{"formula": "amorphous SiO2 with 4.1 OH per nm²", "case": "band of the Si-O stretch of OH bonded to Si (mixed with the motion of the slab's own bonds; Si-O stretch of O bonded to Mo and Si; the higher in wavenumber of 2 such; 4 modes per cell) at the reacting site after the step O-H* + O-MoOCl3* → (O)2MoOCl2* + HCl (earlier: MoOCl4 binds at O-H and loses Cl as HCl), 1.5 nm² cell", "xc": "r2SCAN+rVV10", "remark": "not checked against measurements; one small patch, and a learned potential made the glass; the product may have lower forms", "infrared intensity per cell for polarization perpendicular to the surface [km/mol]": 240}